Computed values

HSE06 hybrid DFT predicts that Sr4In2Zn6Sn3Ge5 (Fmm2) (remark: doubtful) has a density of states within about 0.4 eV of the Fermi level of 0.157 states/eV per atom.

r2SCAN meta-GGA predicts that scheelite-type samarium arsenate (-0.8% (001) biaxial strain) has a volume of 12.3 Å³ per atom.